DFT results

a-Nb0.9Zr0.1O2.45/ML WS2 by dielectric-dependent PBE0 (remark: a learned potential made the glass; this method failed its lab check) => theoretical E_g of the dielectric 5.380 eV
InP/Al0.1875In0.8125As interface, coherently strained to (001)-oriented InP by HSE06+SOC => conduction band offset ΔE_c (positive if lower in InP) -0.204 eV, valence band offset ΔE_v (positive if lower in Al0.1875In0.8125As) -0.429 eV, theoretical energy gap of InP 1.384 eV, theoretical energy gap of Al0.1875In0.8125As 0.751 eV
monolayer W0.25Mo0.75Se2 stacked on monolayer WSe2 by r2SCAN+rVV10 with HSE06 band edges (remark: this method failed a lab check: barrier for holes) => valence band offset ΔE_v (positive if lower in W0.25Mo0.75Se2) 0.272 eV
crystalline Hf3NbN4 gate electrode on a-ZrO2, with 2 O/nm² at the interface by r²SCAN (remark: a learned potential made the glass; this method failed its lab check) => effective workfunction Φ_eff 3.653 eV
Pt substituting for Co at the sevenfold-coordinated CoSi2(001)/Si(001) interface, areal density 1.69 × 10¹⁴ cm⁻² by HSE06 (remark: the contact is strongly strained; an idealized interface; the same calculation in r2SCAN failed its lab check) => segregation energy E_seg from the CoSi2 interior -0.46 eV
cubic YPd3(111) on monoclinic Ta2O5(100) by r2SCAN+rVV10 (remark: this method failed a lab check: work of separation) => work of separation 1.39 J/m²
ZrRh3/3C-SiC(110) interface by r²SCAN => interfacial energy γ 1.52 J/m²
crystalline Mo3ZrC4 gate electrode on a-HfSiO4, with 4.5 O/nm² at the interface by r2SCAN with HSE06 band edges (remark: a learned potential made the glass; doubtful) => Schottky barrier to the valence band 4.178 eV
orthorhombic MoO3(100)/orthorhombic RuGa2(001) junction by r2SCAN+rVV10 with HSE06 band edges => valence band offset ΔE_v (positive if lower in RuGa2) -3.68 eV, conduction band offset ΔE_c (positive if lower in RuGa2) -1.06 eV
V(110) in contact with YF3(010) (β-YF3 structure) by r2SCAN+rVV10 (remark: this method failed a lab check: a work of adhesion's change between two substrates) => work of separation 0.70 J/m², W_ad (capped at 2γ_metal) 0.70 J/m², contact angle (CA) 140 °
Ag(001) in contact with TaC(001) (rock salt structure) by r2SCAN+rVV10 => work of separation 1.68 J/m², W_ad (capped at 2γ_metal) 1.68 J/m², contact angle (CA) 73 °, film–substrate separation 2.46 angstrom
C54-TiSi2(311)//Si(111) interface, W on Ti site, areal density 1.3 × 10¹⁴ cm⁻² by HSE06 (remark: a nearly equal site gives another shift; an idealized interface; the same calculation in r2SCAN failed its lab check) => n-SBH shift relative to the undoped interface -0.04 eV
Fddd TiGe2(111) on Im-3m Cr(100) by r2SCAN+rVV10 => work of separation 2.88 J/m², shortest interatomic distance across the interface 2.45 angstrom, work function of TiGe2 minus that of Cr 0.64 eV
Pd(001)/GaN(0001) interface with Se on the N site, areal density 1.42 × 10¹⁴ cm⁻² by HSE06 (remark: a lone dopant may differ; an idealized interface; the same calculation in r2SCAN failed its lab check on Si and Ge) => substitutional impurity energy on the nitrogen site in the bulk region of GaN, referenced to the principal interface site 2.59 eV, energy difference ΔE when replacing N in the fourth GaN atomic layer, measured from the main interface site 1.42 eV, dopant energy on the N lattice site in the second GaN atomic layer from the interface, relative to the primary interface site 0.00 eV
trigonal Si3N4(10-10) on cubic AgBr(110) by r2SCAN+rVV10 => work of separation 1.36 J/m², shortest interatomic distance across the interface 2.17 angstrom, interfacial dipole energy -0.68 eV
hexagonal MoS2(0001)/orthorhombic GeS(100) junction by r2SCAN+rVV10 with HSE06 band edges => valence band offset ΔE_v (positive if lower in GeS) -0.54 eV, conduction band offset ΔE_c (positive if lower in GeS) -0.78 eV
hexagonal ZnS(10-10) [4H polytype]/tetragonal InGaP2(001) [zincblende (100)] junction by r2SCAN+rVV10 with HSE06 band edges => valence band offset ΔE_v (positive if lower in InGaP2) -0.94 eV, conduction band offset ΔE_c (positive if lower in InGaP2) 0.72 eV
F-43m GaN(110) on R3m BaTiO3(11-20) by r2SCAN+rVV10 with HSE06 band edges => valence band offset ΔE_v (positive if lower in BaTiO3) 1.75 eV, conduction band offset ΔE_c (positive if lower in BaTiO3) 1.08 eV
hexagonal TaB2(0001) on trigonal PtTe2(0001) by r2SCAN+rVV10 => work of separation 2.19 J/m², shortest interatomic distance across the interface 2.69 angstrom, work function of TaB2 minus that of PtTe2 0.43 eV
La3In on BAs(110) by r2SCAN with HSE06 band edges (remark: this method failed its lab check) => Schottky barrier to the conduction band 1.44 eV, Schottky barrier to the valence band 0.32 eV
Fm-3m LaTe(100) on I4/mmm K2MgH4(001) by r2SCAN+rVV10 => shortest interatomic distance across the interface 2.37 angstrom, interfacial dipole energy 1.48 eV
Zr2Si/Si(100) interface, with W segregated at the interface by r2SCAN with HSE06 band edges (remark: this method failed its lab check) => Schottky barrier to the conduction band 0.29 eV, Schottky barrier to the valence band 0.83 eV
orthorhombic SrHfO3(010) on cubic Fe(100) by r2SCAN+rVV10 (remark: an idealized interface; this method failed its lab check) => reciprocal of the relaxed-ion interface capacitance per unit area -1.4 m²/F, relaxed-ion equivalent oxide thickness change ΔEOT -0.5 angstrom
crystalline Nb3TaN4 gate electrode on a-Al2O3, with 4.5 O/nm² at the interface by r2SCAN with HSE06 band edges (remark: a learned potential made the glass; doubtful) => Schottky barrier to the valence band 3.229 eV
Er/AlN(10-10) interface by r2SCAN with HSE06 band edges (remark: this method failed its lab check; 4f levels left out) => Schottky barrier to the conduction band 2.45 eV, Schottky barrier to the valence band 3.16 eV
P63/mmc Ti2AlC(0001) on Fm-3m GeTe(111) by r2SCAN+rVV10 with HSE06 band edges (remark: this method failed a lab check: a barrier's change between two metals on one substrate) => Schottky barrier to the conduction band 0.01 eV, Schottky barrier to the valence band 0.28 eV
a-La0.8Sc0.2O1.5/GaN by r²SCAN (remark: a learned potential made the glass) => gate insulator density ρ_ins 5.677 g/cm3, electronic dielectric constant of the gate insulator 4.173
P substituting for Ge or Si at the Ge/Si(110) heterointerface, areal density 1.59 × 10¹⁴ cm⁻² by r²SCAN => energy difference ΔE for Si-site substitution in bulk-like Si, measured from the main interface site -0.03 eV, energy on the substitutional site in the fifth atomic layer of Si relative to the main interface site -0.02 eV, ΔE (substituting for Si in Si atomic layer 3, relative to the main interface site) 0.00 eV, energy at the substitutional site in the second Si atomic layer relative to the main interface site 0.00 eV, E(Si site, 1st atomic layer of Si) − E(main interface site) 0.05 eV, E(Ge site, 1st atomic layer of Ge) − E(main interface site) 0.09 eV
Co3Hf gate electrode on a-HfSiO4 by r²SCAN (remark: a learned potential made the glass; this method failed a lab check: effective work function on HfO₂) => effective workfunction Φ_eff 4.167 eV
orthorhombic Sr2Si(100) on monoclinic Ta2O5(111) by r2SCAN+rVV10 => work of separation 1.63 J/m², shortest interatomic distance across the interface 2.36 angstrom, interfacial dipole energy -1.73 eV
V3Pt/AlGaN2(10-10) interface by r2SCAN with HSE06 band edges (remark: this method failed its lab check) => Schottky barrier to the conduction band 1.79 eV, Schottky barrier to the valence band 2.39 eV
R-3c Ni3C(01-12) on Fm-3m Pt(111) by r2SCAN+rVV10 => work of separation 4.23 J/m², shortest interatomic distance across the interface 2.44 angstrom, work function of Ni3C minus that of Pt -1.21 eV